DFT results

Within r2SCAN-D4//ωB97X-D3(BJ), gaseous SiI(OMe) (name: iodo(methoxo)silicon) (remark: not checked against measurements) is found to have a vertical IP of 8.82 eV, an adiabatic ionization energy (AIE) of 8.45 eV, an electron affinity at the fixed neutral geometry of 0.55 eV, an adiabatic electron affinity of 0.96 eV and an anion VDE of 1.35 eV.
gaseous AuMe (name: methylgold) was studied in r2SCAN-D4//ωB97X-D3(BJ) (remark: not checked against measurements), where its vertical IP equals 9.54 eV, its adiabatic ionization energy (AIE) equals 9.47 eV, its electron affinity at the fixed neutral geometry equals 0.59 eV, its adiabatic electron affinity equals 0.67 eV and its anion VDE equals 0.77 eV.
Within CCSD(T)//ωB97X-D3(BJ), gaseous GeCl2(OH2) (name: aquadichlorogermanium) (remark: not checked against measurements) is found to have a vertical IP of 9.99 eV, an adiabatic ionization energy (AIE) of 9.13 eV, an adiabatic electron affinity (anion is a weakly bound complex of fragments) of 1.38 eV and a VDE of the anionic complex of weakly interacting fragments of 2.09 eV.
gaseous HCOOH (name: formic acid) was studied in PBE0-D3(BJ)//ωB97X-D3(BJ), where its vertical IP equals 11.34 eV and its adiabatic ionization energy (AIE) equals 11.04 eV.
gaseous CHBrI (name: bromoiodomethyl radical) was studied in CCSD(T)//ωB97X-D3(BJ) (remark: not checked against measurements), where its vertical IP equals 7.97 eV, its electron affinity at the fixed neutral geometry equals 0.80 eV, its adiabatic electron affinity equals 1.84 eV and its anion VDE equals 2.71 eV.
Within r2SCAN-D4//ωB97X-D3(BJ), gaseous Si(NH2)(NMe2)3 (name: aminotris(dimethylamino)silane) (remark: not checked against measurements) is found to have a vertical IP of 7.08 eV and an adiabatic ionization energy (AIE) of 6.71 eV.
gaseous InCl(NMe2) (name: chloro(dimethylamido)indium) was studied in r2SCAN-D4//ωB97X-D3(BJ) (remark: not checked against measurements), where its vertical IP equals 8.16 eV, its adiabatic ionization energy (cation is a weakly bound complex of fragments) equals 5.59 eV, its electron affinity at the fixed neutral geometry equals 1.63 eV, its adiabatic electron affinity equals 2.41 eV and its anion VDE equals 2.80 eV.
gaseous Mo(CO)4(NH3) (name: amminetetracarbonylmolybdenum) was studied in PBE0-D3(BJ)//ωB97X-D3(BJ) (remark: not checked against measurements), where its vertical IP equals 7.64 eV, its adiabatic ionization energy (AIE) equals 7.42 eV, its electron affinity at the fixed neutral geometry equals 0.96 eV, its adiabatic electron affinity equals 1.14 eV and its anion VDE equals 1.41 eV.
gaseous V(OiPr)2 (name: diisopropoxovanadium) was studied in ωB97M-V//ωB97X-D3(BJ) (remark: not checked against measurements), where its vertical IP equals 7.10 eV, its adiabatic ionization energy (AIE) equals 6.88 eV, its electron affinity at the fixed neutral geometry equals 0.36 eV, its adiabatic electron affinity equals 0.44 eV and its anion VDE equals 0.44 eV.
Within r2SCAN-D4//ωB97X-D3(BJ), gaseous HfCpH2 (name: (cyclopentadienyl)dihydridohafnium) (remark: not checked against measurements) is found to have a vertical IP of 6.80 eV, an adiabatic ionization energy (AIE) of 6.40 eV and an electron affinity at the fixed neutral geometry of 0.24 eV.
gaseous GaMe2(OCH2CF3) (name: dimethyl(2,2,2-trifluoroethoxo)gallium) was studied in B2GP-PLYP-D3(BJ)//ωB97X-D3(BJ) (remark: not checked against measurements), where its vertical IP equals 10.03 eV, its adiabatic ionization energy (AIE) equals 9.04 eV, its adiabatic electron affinity equals 0.29 eV and its anion VDE equals 1.38 eV.
gaseous ZnMe2(OMe2) (name: (dimethyl ether)dimethylzinc) was studied in PBE0-D3(BJ)//ωB97X-D3(BJ) (remark: not checked against measurements), where its vertical IP equals 8.59 eV and its adiabatic ionization energy (AIE) equals 7.77 eV.
gaseous CoHCl2 (name: dichlorohydridocobalt) was studied in r2SCAN-D4//ωB97X-D3(BJ) (remark: not checked against measurements), where its vertical IP equals 9.78 eV, its adiabatic ionization potential with rearrangement of the cation equals 8.63 eV, its electron affinity at the fixed neutral geometry equals 2.43 eV and its adiabatic electron affinity equals 2.92 eV.
Within ωB97M-V//ωB97X-D3(BJ), gaseous Ga(NH2)3 (name: triamidogallium) is found to have a vertical IP of 9.26 eV.
gaseous InHBr (name: bromohydridoindium) was studied in PBE0-D3(BJ)//ωB97X-D3(BJ) (remark: not checked against measurements), where its vertical IP equals 8.25 eV, its adiabatic ionization energy (AIE) equals 7.28 eV, its electron affinity at the fixed neutral geometry equals 1.65 eV, its adiabatic electron affinity equals 2.16 eV and its anion VDE equals 2.44 eV.
Within r2SCAN-D4//ωB97X-D3(BJ), gaseous AuCl(NH3) (name: amminechlorogold) (remark: not checked against measurements) is found to have a vertical IP of 8.97 eV, an adiabatic ionization energy (AIE) of 8.90 eV, an electron affinity at the fixed neutral geometry of 0.45 eV, an adiabatic electron affinity (anion is a weakly bound complex of fragments) of 0.49 eV and a VDE of the anionic complex of weakly interacting fragments of 2.77 eV.
Within PBE0-D3(BJ)//ωB97X-D3(BJ), gaseous Ru(allyl)Cl(CO) (name: (allyl)(carbonyl)chlororuthenium) (remark: not checked against measurements) is found to have a vertical IP of 8.46 eV, an adiabatic ionization energy (AIE) of 8.21 eV, an electron affinity at the fixed neutral geometry of 0.72 eV, an adiabatic electron affinity of 1.65 eV and an anion VDE of 2.84 eV.
gaseous BCl(NMe2)2 (name: chlorobis(dimethylamino)borane) was studied in PBE0-D3(BJ)//ωB97X-D3(BJ), where its vertical IP equals 7.91 eV.
gaseous BMe2(OEt) (name: ethoxydimethylborane) was studied in CCSD(T)//ωB97X-D3(BJ) (remark: not checked against measurements), where its vertical IP equals 10.47 eV and its adiabatic ionization energy (AIE) equals 9.59 eV.
gaseous Pt(MeCp)Me (name: methyl(methylcyclopentadienyl)platinum) was studied in r2SCAN-D4//ωB97X-D3(BJ) (remark: not checked against measurements; a ground state's spin is unsure), where its vertical IP equals 7.24 eV, its adiabatic ionization energy (AIE) equals 6.74 eV, its electron affinity at the fixed neutral geometry equals 0.91 eV and its adiabatic electron affinity (AEA) for forming the rearranged anion equals 1.52 eV.
gaseous AsH2(OEt) (name: ethoxyarsine) was studied in CCSD(T)//ωB97X-D3(BJ) (remark: not checked against measurements), where its vertical IP equals 10.16 eV and its adiabatic ionization energy (AIE) equals 9.09 eV.
gaseous LaCl3(SMe2) (name: trichloro(dimethyl sulfide)lanthanum) was studied in PBE0-D3(BJ)//ωB97X-D3(BJ) (remark: not checked against measurements), where its vertical IP equals 9.93 eV, its adiabatic ionization energy (AIE) equals 8.72 eV, its electron affinity at the fixed neutral geometry equals 0.35 eV, its adiabatic electron affinity equals 0.82 eV and its anion VDE equals 1.25 eV.
Within ωB97M-V//ωB97X-D3(BJ), gaseous MoCp2Cl (name: chlorobis(cyclopentadienyl)molybdenum) (remark: not checked against measurements; spin-contaminated) is found to have a vertical IP of 6.38 eV.
Within PBE0-D3(BJ)//ωB97X-D3(BJ), gaseous GeHI (name: iodogermylene) is found to have a vertical IP of 8.91 eV.